Calculated properties

crystal	symmetry	system	theory	remark	surface energy per unit area [J m⁻²]
Ba2Ca3Ag2 intermetallic	C2/m	(1 1 0) surface, 4.2 Å film	HSE06 hybrid DFT	doubtful: it includes the strain energy of another functional's geometry	0.48